Within r²SCAN ΔSCF, Cl on O's site next to a vacancy of O in monoclinic ZrO2 (P21/c) (charge +1, on the O site with 3 Zr at 2.05 to 2.16 Å, atom: Cl with 4 Zr at 2.48 to 2.72 Å and 7 O at 2.58 to 3.06 Å, part of the defect) (remark: such values missed their lab check, which had only other elements) is found to have a ΔEB(Cl 2p) relative to Cl_O (q = +1) of 0.11 eV, an initial-state contribution to the Cl 2p core-level shift relative to substitutional Cl on the O site in charge state +1 of 0.26 eV and a final-state screening term in ΔEB(Cl 2p) relative to Cl_O(q = +1) of -0.15 eV.
an isolated pair of neutral Tc and Re atoms (lowest electronic state found, spin-unrestricted) was studied in scalar-relativistic r²SCAN, where its total spin squared ⟨S²⟩ at an interatomic distance of 1.4 Å equals 2.01, its total spin squared ⟨S²⟩ at an interatomic distance of 1.5 Å equals 2.02, its total spin squared ⟨S²⟩ at an interatomic distance of 1.6 Å equals 2.02, its total spin squared ⟨S²⟩ at an interatomic distance of 1.8 Å equals 2.02 and its total spin squared ⟨S²⟩ at an interatomic distance of 2 Å equals 2.79.
outward H diffusion at Ru(10-10) (H coverage 10.1 nm⁻² (7 atoms/cell), the most weakly held atom returning from its lowest-energy site at depth ≤2.15 Å to its lowest-energy surface site, the rest remaining adsorbed, no tunneling) was studied in RPBE + harmonic transition-state theory on rescaled rev-vdW-DF2 geometries and vibrations (remark: not checked against measurements), where its log10 k (k in s⁻¹) at 200 °C equals 11.1, its log10 k (k in s⁻¹) at 300 °C equals 11.4 and its log10 k (k in s⁻¹) at 400 °C equals 11.7.
the NiCl–Cl bond-breaking step NiCl2* → NiCl* + Cl* on Ni-terminated δ-Ni2Si(100) (b < a < c) with 5.7 I nm⁻² preadsorbed (A = 1.05 nm²) was studied in RPBE//rev-vdW-DF2 (remark: this method puts whole depositions too far uphill; it may split as it lands), where its energy change of the surface reaction, each species adsorbed on its own equals -0.06 eV.